First-principles data

rutile TiO2 with 2 Ga for Ti and 1 O vacancy in 8 formula units, lowest arrangement found, (110) film clamped to the lattice of IrO2, space group P1 | DFT-LDA (remark: not checked against measurements; for one orientation of the dopants; the film keeps a shear from its dopants' order) | strain imposed on the film's plane through the basal lattice constant (positive if tensile): -2.42 % | strain imposed on the film's plane through lattice constant c (positive if tensile): 6.58 %
interstitial C near the interface of Al2O3 on 4H-SiC(0001), 4.0 Å into the amorphous Al2O3 from interface 2, the C face, (000-1), of 4H-SiC against Al2O3, bonded to 1 Al + 2 O at charge +2, bonded to 5 Al at charge -4, Fermi level at the VBM of 4H-SiC, against graphite | HISS (remark: one site in one model; includes a wider rearrangement of the stack; not converged with the cell's size; its depth differs with its charge; not checked against measurements) | formation energy (charge -1): 6.48 eV
second transition state for In–P bond cleavage in In(OH)2(H2O)-PH2 (InP cluster model) by HF in aqueous solution, 6 further explicit waters, etchant at 1 mol/L, a path on which the metal first binds the new group; at this point: In-F forms and In-O breaks | ωB97M-V/SMD//B3LYP-D4 | In-P Wiberg bond order (bond to the leaving group): 0.41 | intrinsic atomic orbital charge on the central In: 1.45 e | intrinsic atomic orbital charge on the leaving P: 0.20 e | In-F Wiberg bond order (forming bond): 0.14
MoBr4* + SiI3* -> MoBr3* + SiBrI3* on Si-terminated Mo5Si3 (110) | RPBE//rev-vdW-DF2 (remark: this method puts whole depositions too far uphill) | reaction energy (each species adsorbed separately): -1.73 eV